Calculated properties

r2SCAN+rVV10 run on hydroxylated MgO(111), with 13.1 bridging OH per nm², after adsorbing 1.1 HF per nm², 0.92 nm² cell (remark: a rebuilt layer, which a real surface needn't reach) finished: valence band maximum of the slab's upper half relative to vacuum = -4.30 eV, conduction band edge of the slab's upper half on the absolute (vacuum) scale = -0.66 eV
HSE06//r2SCAN+rVV10 run on pristine InP(110) surface, A = 1.47 nm² per surface cell finished: valence band maximum of the slab's upper half relative to vacuum = -5.60 eV, conduction band edge of the slab's upper half on the absolute (vacuum) scale = -3.83 eV
HSE06//r2SCAN+rVV10 run on Si(110), H-capped at every top Si atom, with Br in place of 2.4 H per nm², A = 1.25 nm² per surface cell (remark: r2SCAN+rVV10 missed its lab check on level shifts) finished: valence band maximum of the slab's upper half relative to vacuum = -5.54 eV, conduction band edge of the slab's upper half on the absolute (vacuum) scale = -3.90 eV
r2SCAN+rVV10 run on initially clean, siloxane-terminated α-quartz SiO₂(0001) with 0.7 O/nm² replaced by Cl (2 Cl per O), A = 1.44 nm² per surface cell finished: valence band maximum of the slab's upper half relative to vacuum = -8.27 eV, conduction band edge of the slab's upper half on the absolute (vacuum) scale = -1.54 eV
HSE06//r2SCAN+rVV10 run on rearranged, fluorinated (110) surface of rutile TiO₂ with terminal and bridging fluorine, after adsorbing 7.0 molecules of HF per square nanometer, A = 1.15 nm² per surface cell (remark: a rebuilt layer, which a real surface needn't reach; sensitive to the slab's thickness) finished: valence band maximum of the slab's upper half relative to vacuum = -9.66 eV, conduction band edge of the slab's upper half on the absolute (vacuum) scale = -5.26 eV
r2SCAN+rVV10 run on initially clean AlN(101̄0) with 2.2 adsorbed HCl molecules per nm², A = 0.93 nm² per surface cell finished: valence band maximum of the slab's upper half relative to vacuum = -6.80 eV, conduction band edge of the slab's upper half on the absolute (vacuum) scale = -3.07 eV
HSE06//r2SCAN+rVV10 run on SnO₂(110) (rutile, fluorinated, 4.7 terminal + 4.7 bridging F per nm²) after 1:2 replacement of O by F at 0.8 O sites per nm², A = 1.29 nm² per surface cell (remark: a rebuilt layer, which a real surface needn't reach; sensitive to the slab's thickness) finished: valence band maximum of the slab's upper half relative to vacuum = -10.28 eV, conduction band edge of the slab's upper half on the absolute (vacuum) scale = -7.38 eV
r2SCAN+rVV10 run on Si0.5Ge0.5(100), with OH on each dimer's Si and H on its Ge, on alternate sides of the row, after replacing 2.4 OH per nm² by Cl, 1.23 nm² cell (remark: one random arrangement of the alloy; this method missed its lab check on level shifts) finished: valence band maximum of the slab's upper half relative to vacuum = -5.39 eV, conduction band edge of the slab's upper half on the absolute (vacuum) scale = -4.02 eV
HSE06//r2SCAN+rVV10 run on initially clean monoclinic HfO₂(1̄11) with 0.8 O atoms per nm² replaced by S, A = 1.31 nm² per surface cell finished: valence band maximum of the slab's upper half relative to vacuum = -7.48 eV, conduction band edge of the slab's upper half on the absolute (vacuum) scale = -2.21 eV
r2SCAN+rVV10 run on initially clean β-Si₃N₄(101̄0) surface with 2 N replaced by 3 O at each of 4.5 sites per nm², A = 1.32 nm² per surface cell (remark: a rebuilt layer, which a real surface needn't reach; the slab may be too thin) finished: valence band maximum of the slab's upper half relative to vacuum = -6.98 eV, conduction band edge of the slab's upper half on the absolute (vacuum) scale = -1.52 eV
HSE06//r2SCAN+rVV10 run on initially clean amorphous Al₂O₃ after adsorption of 9.9 HCl/nm², A = 1.11 nm² per surface cell (remark: a rebuilt layer, which a real surface needn't reach; one patch of a glass that a learned potential made) finished: valence band maximum of the slab's upper half relative to vacuum = -8.96 eV, conduction band edge of the slab's upper half on the absolute (vacuum) scale = -3.15 eV
HSE06//r2SCAN+rVV10 run on a rearranged form of amorphous InGaZnO4 with OH, after replacing 1.7 OH per nm² by F, 1.16 nm² cell (remark: one patch of a glass that a learned potential made) finished: valence band maximum of the slab's upper half relative to vacuum = -7.96 eV, conduction band edge of the slab's upper half on the absolute (vacuum) scale = -4.46 eV
r2SCAN+rVV10 run on hydroxylated bixbyite Y2O3(111), with 3.1 bridging OH per nm², after replacing 2.1 OH per nm² by Cl, 1.94 nm² cell finished: valence band maximum of the slab's upper half relative to vacuum = -6.39 eV, conduction band edge of the slab's upper half on the absolute (vacuum) scale = -1.88 eV
r2SCAN+rVV10 run on GaN(0001), with OH on three in four of the top Ga atoms and H2O on the rest, after replacing 8.6 OH per nm² by Cl, 1.05 nm² cell (remark: a rebuilt layer, which a real surface needn't reach; the polar slab has an unscreened field; the starting surface has a lower form) finished: valence band maximum of the slab's upper half relative to vacuum = -7.24 eV, conduction band edge of the slab's upper half on the absolute (vacuum) scale = -4.13 eV
r2SCAN+rVV10 run on fluorinated wurtzite ZnO(0001), with 5.6 bridging F per nm², A = 1.08 nm² per surface cell (remark: the polar slab has an unscreened field) finished: valence band maximum of the slab's upper half relative to vacuum = -6.83 eV, conduction band edge of the slab's upper half on the absolute (vacuum) scale = -5.19 eV
r2SCAN+rVV10 run on HF/fluorinated In₂O₃(111) (bixbyite, 1.1 HF per nm² adsorbed on a surface with 3.4 bridging F per nm²), A = 1.78 nm² per surface cell (remark: a rebuilt layer, which a real surface needn't reach) finished: valence band maximum of the slab's upper half relative to vacuum = -7.22 eV, conduction band edge of the slab's upper half on the absolute (vacuum) scale = -5.38 eV